Computed values

We ran PET-OMAD-S (machine-learned potential) on trigonal ZrTaAlC (zirconium tantalum aluminum carbide) (P-3m1) and found that its elastic stiffness c44 is 108.9 GPa and its Poisson's ratio (Voigt–Reuss–Hill average) is 0.233. We ran PET-OMat-S (machine-learned potential) on trigonal Ge3C (P3m1) and found that its elastic stiffness c44 is 46.29 GPa. We ran PET-OMAD-S (machine-learned potential) on rhombohedral GaAl4P5 (gallium aluminum phosphide) (R3m) and found that its elastic stiffness c44 is 37.92 GPa, its Poisson's ratio (Voigt–Reuss–Hill average) is 0.276, its Vickers hardness predicted by an empirical model is 6.522 GPa, its longitudinal acoustic velocity (polycrystalline average) is 7.178 km s⁻¹, its aggregate shear-wave velocity V_S is 3.994 km s⁻¹ and its Debye temperature from elastic constants is 484.7 K. When tetragonal intermetallic RuCuAl4 (I422) is calculated with PET-OMat-S (machine-learned potential) (remark: doubtful: the cell is unstable against strain in DFT), the elastic stiffness c44 is 42.39 GPa and the Poisson's ratio (Voigt–Reuss–Hill average) is 0.320.